DFT results

[ωB97M-V//ωB97X-D3(BJ)] gaseous SeCl(SMe), name: chloro(methanethiolato)selenium: Se 4p character of the added electron's orbital in the geometry-optimised anion = 47 %, Cl 3p character of the added electron's orbital in the geometry-optimised anion = 41 %, S 3p character of the added electron's orbital in the geometry-optimised anion = 8 %
[HSE06] rhombohedral Bi2Te3 (R-3m), Ti on Bi's site (remark: this method missed its lab check on levels): zero-phonon transition energy for electron capture by the q = +1 defect = 0.67 eV